Sn₄PtRh₃Ba₂ (P4̄m2, #115) by r²SCAN -> occupation n_5s per Sn atom 1.5, occupied Sn 5s band center relative to the Fermi level -7.60 eV, occupation n_5p per Sn atom 2.8, occupied Sn 5p band center relative to the Fermi level -2.91 eV
In₂FeTeO₈ (Cmmm, #65) by r²SCAN+U -> occupation n_3d per Fe atom 5.6, occupied Fe 3d band center relative to the Fermi level -5.69 eV, occupation n_5s per In atom 0.5, occupied In 5s band center relative to the Fermi level -5.23 eV, occupation n_5p per In atom 0.7, occupied In 5p band center relative to the Fermi level -3.64 eV
Sr2IrPdAl4 (Amm2) by r²SCAN -> occupation n_5d per Ir atom 8.4, occupied Ir 5d band center relative to the Fermi level -2.81 eV, occupation n_4d per Pd atom 9.4, occupied Pd 4d band center relative to the Fermi level -3.85 eV, occupation n_3p per Al atom 2.4, occupied Al 3p band center relative to the Fermi level -2.75 eV
La2PtZn4Ge3 (P-4m2) by r²SCAN -> occupation n_5d per La atom 2.4, occupied La 5d band center relative to the Fermi level -2.76 eV, occupation n_4f per La atom 0.2, occupied La 4f band center relative to the Fermi level -1.88 eV, occupation n_5d per Pt atom 9.1, occupied Pt 5d band center relative to the Fermi level -3.09 eV
AlIn₂Pd₃Zr₃ (Amm2, #38) by r²SCAN -> occupation n_5p per In atom 2.4, occupied In 5p band center relative to the Fermi level -2.82 eV, occupation n_3p per Al atom 2.3, occupied Al 3p band center relative to the Fermi level -2.99 eV
Y2CoSi3 (P6/mmm) by r²SCAN -> occupation n_4d per Y atom 2.1, occupied Y 4d band center relative to the Fermi level -2.54 eV, occupation n_3d per Co atom 8.0, occupied Co 3d band center relative to the Fermi level -1.42 eV, occupation n_3p per Si atom 3.0, occupied Si 3p band center relative to the Fermi level -3.37 eV
Rh₃TmB₂ (P6/mmm, #191) by r²SCAN -> occupation n_5d per Tm atom 2.0, occupied Tm 5d band center relative to the Fermi level -3.01 eV, occupation n_4d per Rh atom 8.2, occupied Rh 4d band center relative to the Fermi level -3.37 eV, occupation n_2p per B atom 2.4, occupied B 2p band center relative to the Fermi level -4.43 eV
Rb2HfW3O12 (R-3m) by r²SCAN -> occupation n_4p per Rb atom 6.0, barycentre of the filled part of the Rb 4p band referenced to the valence band edge E_v -9.07 eV, occupation n_5d per Hf atom 1.7, barycentre of the filled part of the Hf 5d band referenced to the valence band edge E_v -2.76 eV, occupation n_5d per W atom 3.0, barycentre of the filled part of the W 5d band referenced to the valence band edge E_v -4.13 eV
Mn₆ScAs₄ (P6̄m2, #187) by r²SCAN -> occupation n_3d per Sc atom 1.9, occupied Sc 3d band center relative to the Fermi level -2.50 eV, occupation n_3d per Mn atom 5.7, occupied Mn 3d band center relative to the Fermi level -3.15 eV, occupation n_4s per As atom 1.7, occupied As 4s band center relative to the Fermi level -12.14 eV
K2Mg2TeO6 (C2/m) by r²SCAN -> occupation n_2p per O atom 5.2, barycentre of the filled part of the O 2p band referenced to the valence band edge E_v -1.77 eV
C₆H₈Mn₃O₁₀P₂ (P2₁/c, #14) by r²SCAN+rVV10 -> occupation n_3d per Mn atom 5.2, barycentre of the filled part of the Mn 3d band referenced to the valence band edge E_v -2.23 eV, occupation n_1s per H atom 0.6, barycentre of the filled part of the H 1s band referenced to the valence band edge E_v -6.16 eV, occupation n_2p per C atom 2.6, barycentre of the filled part of the C 2p band referenced to the valence band edge E_v -6.40 eV
Cu₂GdLiF₈ (I422, #97) by r²SCAN+U -> occupation n_5d per Gd atom 0.9, barycentre of the filled part of the Gd 5d band referenced to the valence band edge E_v -3.19 eV, occupation n_4f per Gd atom 7.0, barycentre of the filled part of the Gd 4f band referenced to the valence band edge E_v -1.30 eV, occupation n_3d per Cu atom 9.1, barycentre of the filled part of the Cu 3d band referenced to the valence band edge E_v -2.39 eV
CuBaF₄ (Cmc2₁, #36) by r²SCAN -> occupation n_5p per Ba atom 6.0, barycentre of the filled part of the Ba 5p band referenced to the valence band edge E_v -11.01 eV, occupation n_3d per Cu atom 9.1, barycentre of the filled part of the Cu 3d band referenced to the valence band edge E_v -2.24 eV, occupation n_2p per F atom 5.8, barycentre of the filled part of the F 2p band referenced to the valence band edge E_v -4.04 eV
C₁₀H₁₂N₄OS (P1̄, #2) by r²SCAN+rVV10 -> occupation n_2p per N atom 3.4, barycentre of the filled part of the N 2p band referenced to the valence band edge E_v -5.73 eV, occupation n_3p per S atom 4.4, barycentre of the filled part of the S 3p band referenced to the valence band edge E_v -1.51 eV
RuTa₂Zr (Immm, #71) by r²SCAN -> occupation n_4d per Zr atom 3.0, occupied Zr 4d band center relative to the Fermi level -2.48 eV, occupation n_5d per Ta atom 4.0, occupied Ta 5d band center relative to the Fermi level -2.11 eV, occupation n_4d per Ru atom 7.3, occupied Ru 4d band center relative to the Fermi level -2.89 eV
LaBa₂F₈ (I4/mmm, #139) by r²SCAN -> occupation n_5p per Ba atom 5.9, occupied Ba 5p band center relative to the Fermi level -8.63 eV, occupation n_5d per La atom 0.9, occupied La 5d band center relative to the Fermi level -2.82 eV, occupation n_4f per La atom 0.2, occupied La 4f band center relative to the Fermi level -1.95 eV